Simulation summary

| formula | system | theory | mean distance from H to 2 Hf neighbours (for the defect's H, 96-site cell, one k-point) [Å] |
|---|---|---|---|
| ferroelectric orthorhombic HfO2 | H interstitial, defect charge -1, C1 point symmetry | RPBE at r²SCAN's lattice | 1.970 |